First-principles data

amorphous Si₃N₄ with 4.3×10¹⁴ cm⁻² NH₂ and 4.3×10¹⁴ cm⁻² NH, reaction N-H* + MoOF4 → N-MoOF3* + HF at a full inhibitor layer of acetylacetone (enol) (bound by Hacac + NH2* → C5H7O2* + NH3; 3.4 per nm²), 1.16 nm² surface unit cell / r2SCAN+rVV10 (remark: not checked against measurements; from a constrained structure, not a true saddle; its edge-sharing tetrahedra may be unusually reactive; one patch of a glass that a learned potential made; the slab has a lower form) / transition-state energy referenced to the reactants at infinite separation: 0.49 eV / activation energy from the adsorbed state: 1.80 eV / E_TS(inhibited) − E_TS(uninhibited), each at its best site: 1.16 eV
dissociation of adsorbed CH₂NH into adsorbed CH₂N and H on Mo(111) / rev-vdW-DF2 (remark: this method missed its lab check) / activation barrier relative to the adsorbed reactant: 1.08 eV / energy of the activated complex relative to the reactant in the gas phase: -1.31 eV